## amorphous Al2O3 on amorphous InGaZnO4, O atom (bonded to 1 Al at 1.76 Å and 2 In at 2.00 to 2.15 Å; 4.5 Å from the defect's centre; 2.0 Å into the amorphous InGaZnO4 from the interface) at an O vacancy with added 2 Cl (charge +2; 1.2 Å into the amorphous InGaZnO4 from the interface) in a stack
PBEsol ΔSCF on HSE06 geometries results
remark: atoms' shifts narrowly missed their lab check; one small model of the interface; includes a wider rearrangement of the stack
core-level O 1s binding-energy shift (relative to the mean line inside the amorphous InGaZnO4 without the defect): -0.28 eV
initial-state part of the O 1s shift (relative to the mean line inside the amorphous InGaZnO4 without the defect): -0.77 eV
final-state (screening) part of the O 1s shift (relative to the mean line inside the amorphous InGaZnO4 without the defect): 0.49 eV

## Si40O40N18C10H14 model of amorphous SiOCN with 11 at.% hydrogen, reaction Si-O + CH3OH → Si-OCH3 + H-O of one molecule with one Si-O bond, 3 typical bonds, averaged
PBE0-D3(BJ) on r2SCAN+rVV10 geometries results
remark: the same calculation in r2SCAN+rVV10 missed its lab check on reaction energies; the glass is a bond-switching model; at some sites the attacked bond doesn't fully break
reaction energy (from the free gas and the empty glass, negative if favourable): 1.45 eV

## migration of the F atom deeper into tetragonal MoSi2 at its Si-terminated (112) surface, F coverage 9.7 nm⁻² (8 per cell), least strongly bound atom, lowest-energy adsorption site → lowest-energy subsurface site (depth ≤ 2.15 Å), others stay on the surface
RPBE on rescaled rev-vdW-DF2 geometries results
remark: not checked against measurements; a whole plane shifted sideways, so it may depend on the slab's size; a lower route may have been missed
overall barrier (without zero-point energy): 6.10 eV

## amorphous In-Ga oxide (In:Ga = 2:1), In atom (bonded to 6 O; 3.37 Å from the defect) at an O vacancy (charge 0; the missing O was bonded to 2 In and 1 Ga; nearest metals Ga at 1.6 Å, In at 2.0 Å, In at 2.6 Å, In at 3.1 Å and In at 3.4 Å)
LAK on r2SCAN geometries results
remark: such values missed their lab check, which had only other elements; a learned potential made the glass
quadrupole coupling C_Q of ¹¹⁵In: -181 MHz

## aqueous [Pb(C2O4)(OH)(H2O)]⁻, distorted seesaw, singlet, ligand bound by 2 carboxyl O; ligand, in any protonation state: oxalate
B3LYP-D4/C-PCM with no outer waters results
highest harmonic wavenumber: 3820 cm-1

## alpha-quartz GeO2, N–H complex (N_O–H_i), charge +1, C1 symmetry, local vibrational mode: the highest of 3, mainly a stretch of N-H
RPBE at r2SCAN's lattice results
harmonic wavenumber: 3228 cm-1

## W-for-Ni substitution at the (101) twin interface in MnP-type NiSi, 1.01 nm² per solute atom
r2SCAN results
remark: not checked against measurements
segregation energy from a substitutional site in bulk NiSi (negative if bound) (most stable site): -0.21 eV

## Nb diffusion along the Σ5 (210)[001] symmetric tilt grain boundary in fcc Ir
PBEsol results
remark: the same calculation in r2SCAN missed its lab check
migration barrier of the pair of substitutional Nb and a vacancy on Ir sites (along [001]): 2.02 eV
migration barrier of the Nb interstitial or interstitialcy (along [001]): 2.01 eV
migration barrier of the Nb interstitial or interstitialcy (along [1-20]): 2.40 eV

## bare Mo(110) surface, F atom (bonded to Ta) of intact adsorbed TaF5, adsorption density 0.89 nm⁻²
r2SCAN+rVV10 results
remark: partly dissociated, with a bond stretched by over 18%
bond length F-Ta: 1.87 Å
height above the adsorbate-free surface's top heavy atom: 3.7 Å

## Ba-doped polar orthorhombic Hf0.5Zr0.5O2 (Pca2₁) with Ba on 6.25% of cation sites and charge-compensating vacancies on 3.12% of O sites, (111) film, in-plane biaxial strain 0%, a single quasi-random Hf15Zr15Ba2O62 configuration
r2SCAN+rVV10 results
effective coordination number of O: 3.2
mean bond length of O: 2.132 Å

## bare Co(0001) surface, surface Co atom (bonded to 9 Co, and to C of the adsorbate; 0.2 Å above the adsorbate-free surface's top heavy atom; one of 3 alike) beside intact adsorbed tricarbonyl(1,3-cyclohexadiene)ruthenium, adsorption density 1.19 nm⁻²
r2SCAN ΔSCF on r2SCAN+rVV10 geometries results
remark: its lab check passed, but had no case like this; its calibration, in a metal, may not carry over; about the mean of a spin-split line
core-level Co 2p3/2 binding energy (from the Fermi level, calibrated to one measured line): 778.38 eV

## OH-terminated monoclinic ZrO2(001) (7.5 bridging OH nm⁻²), band of the O-H stretch of OH bonded to two Zr (one mode per cell) at the reacting site before the step O-H* + SiMe3(NMe2) → O-SiMe3* + HNMe2, lateral cell size 1.1 nm²
rev-vdW-DF2 results
remark: not checked against measurements
infrared intensity (per cell, field normal to the surface): 9.6 km/mol

## amorphous gallium zinc oxide with an atomic Ga:Zn ratio of 5:1, Ga atom (bonded to 4 O; 3.02 Å from the defect) at interstitial H (charge +1; as a hydroxyl; nearest metals Ga at 2.4 Å, Ga at 2.4 Å, Ga at 2.8 Å, Ga at 3.0 Å and Ga at 3.1 Å)
HSE06 on r2SCAN geometries results
remark: such values missed their lab check; a learned potential made the glass; the sign means little, as η is near 1
quadrupole coupling C_Q of ⁷¹Ga: -18.8 MHz

## GaN, Mn–S complex (Mn_Ga–S_N), most favourable atomic arrangement for each defect charge
HSE06 results
remark: the pair may not be bound; a doubtful electronic state; it may have changed its form; not checked against measurements
transition level above the valence band top at a hydrostatic volume change of +1.5% (+2/+1): 0.334 eV

## α-cristobalite SiO2(101) with 4.9 single silanols per nm², reaction O-Ge(OMe)3* + Te(SiMe3)2 → O-Ge(OMe)2(Te(SiMe3))* + SiMe3(OMe) (ligand swap with a co-reactant; following O-H* + Ge(OMe)4 → O-Ge(OMe)3* + MeOH; the grafted Ge is bonded to one O of the surface), 1.63 nm² cell
rev-vdW-DF2//r2SCAN+rVV10 results
remark: not checked against measurements
adsorption energy before reaction (negative if bound): -0.76 eV
reaction energy (from the separated reactants to the separated products): -1.12 eV
reaction energy (from the separated reactants to the separated products, at the best site found): -1.20 eV
reaction energy (from the separated reactants to the adsorbed products, before desorption): -1.60 eV
desorption energy of the gaseous product: 0.49 eV

## acetylacetone (enol) adsorbed on AlN(10-10), with one OH on each top Al and one H on each top N, molecular adsorption, coverage 1.08 nm⁻²
ωB97M-V//r2SCAN+rVV10 results
remark: not checked against measurements; the surface is metastable, as it has a lower form
adsorption energy (negative if bound): -0.70 eV

## HfSiO4 [No. 141], B–F complex (B_Si–F_O), charge -1, spin 1/2, about Cs symmetry, nucleus: Si with 4 O at 1.65 to 1.70 Å, 2.55 Å from the atom with the most spin
PBEsol on HSE06 geometries results
remark: this charge is never the stable one
net spin on the atom (in its Voronoi cell): 0.142 electrons

## a layer of atomic O on the Ru(10-10) surface, 14.4 O atoms/nm²
rev-vdW-DF2 results
remark: this method missed its lab check on pure metals; metastable, as a structure with a displaced host atom lies lower
mean adsorption energy per O atom (O taken from gaseous H2O minus H2, negative if exothermic): 0.26 eV

## clean copper (110) surface, ordered monolayer of the amine C8H19N (R-NH2 → RNH2*, R = octyl), surface density 5.58 molecules per nm², 1 in each cell
optB88-vdW on rev-vdW-DF2 geometries results
remark: this kind of calculation missed its lab check; such changes were mostly too negative; noisy by about 0.05 eV; a thicker slab binds a little more weakly
change in work function on coating: -2.64 eV

## amorphous In-Zn oxide (In:Zn = 1:3), Zn atom (bonded to 4 O; 3.97 Å from the defect) at interstitial H (charge -1; as a hydroxyl; nearest metals Zn at 2.4 Å, Zn at 2.4 Å, Zn at 2.7 Å, Zn at 2.8 Å and Zn at 2.9 Å)
r2SCAN results
remark: such values missed their lab check; a learned potential made the glass; it may ionize in a larger cell; metals trap two of the electrons, and in HSE06 such forms are almost never as stable as charge +1; includes a lasting rearrangement of the glass
quadrupole coupling C_Q of ⁶⁷Zn: 19.1 MHz
field-gradient asymmetry η: 0.48

## C-type Y2O3, Sb dopant on an Y site, yttrium site having 6 oxygen neighbours, mean distance 2.28 Å, excess of spin-up over spin-down worth 0 μB at charge -2 and 1 μB at charge -3
HSE06 results
remark: it has rearranged away from the named sites; one charge is never the lowest (negative U); the host itself traps this carrier about as well
transition level above valence band (-2/-3): 5.48 eV
transition level below conduction band (-2/-3): 0.18 eV

## oxidation of the Si-H bond of SiH(SiH3)2-H by H2O2 in HF-containing aqueous solution, SiH(SiH3)2-H modelling Si, 3 extra waters included explicitly, relative to the preassociated etchant at 1 M, single-step oxidation path
ωB97M-V/C-PCM//B3LYP-D4 results
remark: this method missed its lab check
Gibbs energy barrier at 25 °C (largest rise from the reactants or any minimum reached first): 151.3 kJ/mol
log10 of the Eyring rate per bond in s⁻¹ (25 °C, 1 mol/L of preassociated etchant): -13.7

## clean amorphous Al2O3 surface, Cl atom (bonded to Si, and to Al of the surface) of intact adsorbed SiMe3Cl, adsorption density 0.90 nm⁻²
r2SCAN+rVV10 results
remark: one small patch, and a learned potential made the glass; at best metastable, as a reacted form is lower
bond length Cl-Si: 2.16 Å
bond length Cl-Al (to the surface): 2.43 Å
height above the adsorbate-free surface's top heavy atom: 1.9 Å

## amorphous oxide with a metal composition of In:Ga:Zn = 5:1:6, O atom (neighbours Ga at 1.82 Å (which has 5 O), Zn at 1.94 Å (4 O), In at 2.10 Å (6 O)), quenched, defect-free, sample ID 6
LAK ΔSCF on r2SCAN geometries results
remark: not checked against measurements; a learned potential made the glass
core-level O 1s binding-energy shift (relative to its element's mean in the defect-free film): 0.01 eV